Compound  System  Method  Remark  σ_ion (total, electron impact, 100 eV) [Å²]  σ_ion (total, electron impact, 200 eV) [Å²]  σ_ion (total, electron impact, 500 eV) [Å²]  σ_ion (total, electron impact, 1000 eV) [Å²]
gaseous POF2  name: difluorooxophosphorus  binary-encounter-Bethe (BEB) theory on G0W0 levels//ωB97X-D3(BJ)  not checked against measurements  6.25  5.58  3.61  2.28